According to GGA-PBEsol, Ga-doped zinc-blende Zn<sub>0.67</sub>Mg<sub>0.33</sub>O (12.5% of cation sites) with 6.25% compensating cation vacancies (fully relaxed Zn<sub>23</sub>Mg<sub>16</sub>Ga<sub>6</sub>O<sub>48</sub> supercell, one special quasi-random structure) (remark: not checked against measurements) has a lattice constant a of 4.552 Å.
At the r2SCAN+rVV10 level, a free-standing (100) film of 6 cation layers cut from polar orthorhombic (Pca21) Hf0.5Zr0.5O2 (polar axis c, Hf and Zr in alternate planes, with 1 × (O added as a peroxide) on each face per 26 Å² cell) (remark: not checked against measurements) shows a surface energy (mean of both faces, relative to the crystal and free O2 at 0 K) of 1.84 J/m2, an energy relative to the bulk monoclinic (P21/c) phase and free O2 at 0 K of 526.8 meV per cation, an energy of the crystal that it was cut from relative to the bulk monoclinic (P21/c) phase of 38.7 meV per cation, an energy change from the bare film (per O added as a peroxide, taking up O2, negative if favorable) of -0.054 eV, a vacuum level at the polarization's positive face minus that at its negative face of -0.18 eV and a change in ionisation energy from the bare film (from the bulk band edge, mean of both faces) of -0.14 eV.
According to ωB97M-V//ωB97X-D3(BJ), the exchange reaction MoCl<sub>5</sub>(g) + AlI<sub>3</sub>(g) → MoCl<sub>4</sub>I(g) + AlClI<sub>2</sub>(g) (remark: not checked against measurements) has a reaction enthalpy at 298 K of -19.6 kJ/mol, a Gibbs energy of reaction at 100 °C and 1 bar of -23.8 kJ/mol, a Gibbs energy of reaction at 200 °C and 1 bar of -24.9 kJ/mol, a Gibbs energy of reaction at 300 °C and 1 bar of -26.0 kJ/mol and a Gibbs energy of reaction at 400 °C and 1 bar of -27.1 kJ/mol.
According to RPBE on rescaled rev-vdW-DF2 geometries, the Al-terminated Al<sub>3</sub>Ta(110) surface with one Al atom at 5.3 Å depth replaced by P (remark: the same calculation in rev-vdW-DF2 missed its lab check on pure metals) has a substitution energy (P taken from gaseous PH3 minus 3/2 H2, Al returned to solid Al) of 0.94 eV.
According to r2SCAN+rVV10, the reaction PH2* → PH* + H* (decomposition of an adsorbed fragment; the group's H moves to a surface C atom that is two bonds from its site) at two neighbouring top atoms (C-PH2 and bare C) on 4H-polytype SiC(000-1) otherwise covered by H (0.98 nm² supercell) has a Bader charge of the reacting C atom at the transition state of -2.30 e, a Bader charge of the reacting P atom at the transition state of 1.05 e and a Bader charge of the reacting H atom at the transition state of -0.04 e.
According to GGA-PBEsol, the complex formed by a Co vacancy and a substitutional Zn atom in alpha-cobalt (ground-state configuration along the migration path) has a local moment on the solute of -0.1 μB and a change in the total moment from the defect of -3.6 μB.
According to rev-vdW-DF2//r2SCAN+rVV10, the reaction Mn* + 2 Cl* + 2 pyridine(g) → Mn vacancy + MnCl2(py)2(g) (py = pyridine) at a top Mn atom (originally bonded to 5 Cl) on (10-14) facet of MnCl<sub>2</sub> (1.58 nm² supercell) (remark: not checked against measurements) has an overall reaction energy per atom removed of 0.17 eV.
According to dielectric-dependent range-separated hybrid r2SCAN, Ni_Hf in free-standing monolayer 1T-HfS<sub>2</sub> (remark: a charge is only barely stable) has a most stable charge with Fermi level in mid gap of -1 e, a highest stable charge of 2 e and a lowest stable charge of -2 e.
At the r²SCAN level, Cu on Ru's site in amorphous Ru50Ta50 (mean over sites) (remark: not checked against measurements; a learned potential made the glass; only 2 sites gave a value; sites were chosen for an easy hop of the host's atom) shows a binding energy to a neighbouring Ru vacancy (positive if they attract) of -0.19 eV and a barrier to hop into a neighbouring Ru vacancy of 0.60 eV.
According to a collision-limit estimate on PBE0-D3(BJ), the gas-phase reaction IrCl(cod) → Ir(cod) + Cl (cod: 1,5-cyclooctadiene) (remark: not checked against measurements) has a log10 of an upper bound on the high-pressure rate constant in s⁻¹ (200 °C) of -32.8, a log10 of an upper bound on the high-pressure rate constant in s⁻¹ (300 °C) of -24.1 and a log10 of an upper bound on the high-pressure rate constant in s⁻¹ (400 °C) of -18.0.
According to scalar-relativistic PBE0, the nitrogen–copper neutral-atom pair in isolation (classical trajectories on the repulsive branch of the lowest potential curve found, at the stated c.m. energy) (remark: not checked against measurements) has a momentum-transfer cross section (at 100 eV) of 2.01 Å², a momentum-transfer cross section (at 300 eV) of 1.14 Å², a momentum-transfer cross section (at 1000 eV) of 0.567 Å² and a momentum-transfer cross section (at 3000 eV) of 0.243 Å².
At the transition-state theory on ωB97M-V//r2SCAN+rVV10 with a CCSD(T) cluster correction level, the reaction O-H* + (O)2AlMe* → (O)3Al* + CH4 (later ligand exchange; following O-H* + AlMe3 → O-AlMe2* + CH4 and then O-H* + O-AlMe2* → (O)2AlMe* + CH4; the grafted Al is bonded to two O and one OH of the surface) on amorphous SiO<sub>2</sub> with 4.1 OH groups per square nanometer (1.45 nm² supercell) (remark: r2SCAN+rVV10 missed its lab check on barriers; one patch of a glass that a learned potential made) shows a log10 of the rate constant of crossing the barrier in s⁻¹ (100 °C) of -2.3, a log10 of the rate constant of crossing the barrier in s⁻¹ (200 °C) of 0.8, a log10 of the rate constant of crossing the barrier in s⁻¹ (300 °C) of 2.8 and a log10 of the rate constant of crossing the barrier in s⁻¹ (400 °C) of 4.2.
At the PBE0-D3(BJ) level, the gas-phase reaction AsH2(NiPr2) → AsH + HNiPr2 (remark: not checked against measurements; the products need a change of spin) shows an activation enthalpy at 298 K (one step) of 163.3 kJ/mol and an activation entropy at 298 K and 1 bar (one step) of -2 J/(mol K).
According to BEEF-vdW on rev-vdW-DF2 geometries, an ordered monolayer of the carboxylic acid C11H5F17O2 (R-COOH → RCOO* + H*, R = 1H,1H,2H,2H-perfluorodecyl, H* on a surface anion) on clean monoclinic WO<sub>3</sub>(001) (1.84 molecules/nm², 1 per cell) (remark: this kind of calculation missed its lab check; such changes were mostly too negative; protons moved, so the layer isn't quite the equation's product) has a change in work function on coating (the step in the vacuum level, with no band bending) of -1.02 eV.
At the vdW-DF2 level, SiH<sub>3</sub> on unpassivated, bare W(110) (molecularly adsorbed at 0.88 per nm²) (remark: the same calculation in r2SCAN+rVV10 missed its lab check; partly dissociated, with a bond stretched by over 18%) shows an adsorption energy (negative if bound) of -2.94 eV.
According to HSE06 on r2SCAN geometries, an O atom (bonded to 2 In and 1 Ga; to 1 In, 1 Ga and 1 Zn without the defect; 2.55 Å from the defect) at interstitial H (charge -1; as H on metal; nearest metals Zn at 1.6 Å, Ga at 1.8 Å, In at 3.1 Å, Ga at 3.2 Å and Ga at 3.2 Å) in amorphous mixed oxide of indium, gallium and zinc in the atomic proportions 1:2:1 (remark: such values missed their lab check; a learned potential made the glass; usually not the lowest form at this charge) has a quadrupole coupling C_Q of ¹⁷O of 6.08 MHz.
According to rev-vdW-DF2, free-standing 2H-MoS<sub>2</sub> monolayer with an adsorbed B atom (remark: the same atoms are lower as another defect; such values missed their lab check) has a transition level above valence band (+1/0) of 0.92 eV, a transition level below conduction band (+1/0) of 0.80 eV, a transition level relative to the vacuum level (+1/0) of -5.24 eV, a transition level above valence band (0/-1) of 1.84 eV, a transition level below conduction band (0/-1) of -0.11 eV and a transition level relative to the vacuum level (0/-1) of -4.32 eV.
At the detailed balance with unit sticking on optB88-vdW//rev-vdW-DF2 level, SiCl4 adsorbed on Mo(110) (remark: the same calculation in rev-vdW-DF2 missed its lab check on binding energies) shows a log10 of the desorption rate constant in s⁻¹ (200 °C) of 8.9, a log10 of the desorption rate constant in s⁻¹ (300 °C) of 10.0 and a log10 of the desorption rate constant in s⁻¹ (400 °C) of 10.7.
At the PBE0-D3(BJ)//ωB97X-D3(BJ) level, the gas-phase addition WO2Cl2 + NH3 → W(NH2O)(OH)Cl2 (remark: not checked against measurements; strong spin-orbit coupling is left out) shows a reaction enthalpy at 298 K of 260.4 kJ/mol.
According to HISS, interstitial H near the interface of SiO2 on Si(110) (5.2 Å into the amorphous SiO2 from interface 2, bonded to 1 O at charge +1, bonded to 1 Si at charge -1) (remark: one site in one model; one charge is only metastable; its depth differs with its charge; the same calculation in HSE06 missed its lab check) has a transition level above valence band of Si (+1/-1) of 1.54 eV.
According to r²SCAN, an In atom (bonded to 5 O at 2.08 to 2.19 Å) in amorphous In-Ga-Zn oxide (In:Ga:Zn = 4:1:1) (defect-free, quenched sample 4) (remark: such values missed their lab check, which had only other elements; a learned potential made the glass) has a quadrupole coupling C_Q of ¹¹⁵In of 116 MHz and a field-gradient asymmetry η of 0.55.
According to B3LYP-D4/C-PCM with no outer waters, the aqueous C<sub>2</sub>H<sub>3</sub>O<sub>2</sub>S⁻ ion (singlet, protonated at thiol S; ligand, in any protonation state: thioglycolate) has a S-H bond length of the most positive H of 1.350 Å and a zero-point energy of 127.3 kJ/mol.
At the optB88-vdW//rev-vdW-DF2 level, dissociation of adsorbed cyclo[CH(SiI<sub>2</sub>)CHCHCHCH] into adsorbed Cp and adsorbed SiI<sub>2</sub> on Si-terminated C54-TiSi<sub>2</sub>(111) (remark: not checked against measurements; the surface itself rearranges) shows a reaction energy (each species adsorbed separately) of -0.18 eV.
At the PBE0-D3(BJ)//ωB97X-D3(BJ) level, the gas-phase dissociative electron attachment e⁻ + NbEtF4 → NbF4⁻ + C2H5 (remark: not checked against measurements) shows a thermochemical threshold energy at 0 K of 0.77 eV.
According to HSE, wurtzite GaN doped with 8.33% B on the cation sites (σ = 0, monodomain, single SQS configuration, Ga<sub>44</sub>B<sub>4</sub>N<sub>48</sub>) (remark: not checked against measurements) has a piezoelectric constant e33 of 0.61 C/m², a piezoelectric constant e31 of -0.37 C/m², a piezoelectric constant e15 of -0.25 C/m² and a piezoelectric constant e31,f of a clamped film of -0.52 C/m².
According to transition-state theory on r2SCAN+rVV10, H2O adsorbed on a full inhibitor layer of benzotriazole (bound by benzotriazole → C6H4N3* + ½ H2; 4.7 per nm²) on clean Cu(111) surface (1.48 nm² supercell, gas pressure 10 Pa) (remark: this method missed its lab check on layers' densities and losses; includes a rearrangement of the surface) has a log10 of the equilibrium fractional coverage by the intact molecule, ignoring reactions (250 °C) of -7.9.
According to r2SCAN+rVV10, a substrate-free HfO<sub>2</sub> film with a thickness of 12 cation layers, cut parallel to the (011) plane of the polar Pca21 crystal (bulk P ∥ c, clean slab) (remark: not checked against measurements; it may have no barrier to the lower form; only metastable; the k-mesh can miss a band edge) has an electron affinity (from the bulk band edge, polarization's positive face) of 0.18 eV and an electron affinity (from the bulk band edge, polarization's negative face) of 3.21 eV.
At the HSE06+D3(BJ) level, an undercoordinated O with one Hf neighbor near the interface of amorphous HfO<sub>2</sub> on monolayer WSe<sub>2</sub> (a-HfO<sub>2</sub> side of interface 1, d = 1.3 Å) (remark: one site in one model; one charge is only metastable; this method missed its lab check) shows a transition level above valence band of monolayer WSe2 (0/-1) of -0.04 eV, a transition level below conduction band of monolayer WSe2 (0/-1) of 1.79 eV, a transition level above valence band of amorphous HfO2 (0/-1) of 2.32 eV and a transition level below conduction band of amorphous HfO2 (0/-1) of 3.24 eV.
According to r²SCAN, an unsupported 0.44-nm-thick nanosheet with (100) faces, made of cubic cobalt monosilicide [P2<sub>1</sub>3, no. 198] (8 atomic planes, top and bottom Co/Si-terminated and truncated 0.87 Å above the next Co/Si plane) (remark: the relaxation wasn't fully converged; magnetic here, unlike the bulk, perhaps spuriously; functionals differ widely on its moments) has a largest atomic magnetic moment of 0.90 μB, a lowest atomic magnetic moment (negative if opposed to the largest) of -0.05 μB and a net sum of the atomic magnetic moments (per 8-atom cell) of 1.62 μB.
According to r²SCAN, germanium interstitial in amorphous Ti<sub>42</sub>C<sub>17</sub>N<sub>41</sub> (optimized from starting points in the largest free-volume pockets, avg. over sites) (remark: a learned potential made the glass) has a Bader charge of Ge (at rest) of 0.06 e, a Bader volume of Ge (at rest) of 19.2 Å³, a magnetic moment of Ge (at rest) of 0.0 μB and a distance from Ge to its nearest atom (at rest) of 2.01 Å.
At the HSE06 on r2SCAN geometries level, an O atom (bonded to 2 In, 1 Ga and 1 Zn at 1.87 to 2.29 Å) in InGaZnO<sub>4</sub> (amorphous, quench rate = 3 K/ps) (defect-free, melt-quenched sample 8) (remark: such values missed their lab check; a learned potential made the glass) shows a quadrupole coupling C_Q of ¹⁷O of -2.26 MHz.
At the r2SCAN+rVV10 level, a short-circuited TiN(111)/Hf<sub>0.5</sub>Zr<sub>0.5</sub>O<sub>2</sub>(001)/TiN(111) capacitor with a polar Pca2_1 film and Ti-terminated electrodes (8 cation planes thick, ordered alloy, rock-salt TiN strained to fit the film, abrupt single-domain model, polarization counted from cubic fluorite, with Ti in place of all the outermost cations at its top interface, polarized away from the top interface, at the interface that the polarization points toward) (remark: not checked against measurements; the film became distorted at an interface; the film reconstructed here) shows a distance from the film's outermost cations to the electrode's first plane of 2.64 Å, a buckling of the electrode's first plane of 0.19 Å, a Bader charge of the nearer half of the electrode of 5.94 e/nm², a mean Bader charge of the film's outermost O of -1.42 e and a greatest height of the film's O beyond its outermost cations of 1.55 Å.